Co4MnS8 (C2/m) by r2SCAN meta-GGA → intraband plasma frequency 1.79 eV, v_F,rms 2.22 ×10⁵ m/s, figure of merit ρ_0λ 37.7 ×10⁻¹⁶ Ω m², minimum plasma energy ħω_p 1.70 eV, Drude plasma energy (maximum over directions) 1.91 eV, figure of merit ρλ along the optimal transport axis 33.5 ×10⁻¹⁶ Ω m²
hexagonal EuAgBi (P6₃/mmc, hexagonal) by r2SCAN+rVV10 → intraband plasma frequency 1.62 eV, v_F,rms 4.27 ×10⁵ m/s, figure of merit ρ_0λ 87.6 ×10⁻¹⁶ Ω m², minimum plasma energy ħω_p 1.15 eV, Drude plasma energy (maximum over directions) 1.81 eV, figure of merit ρλ along the optimal transport axis 75.9 ×10⁻¹⁶ Ω m²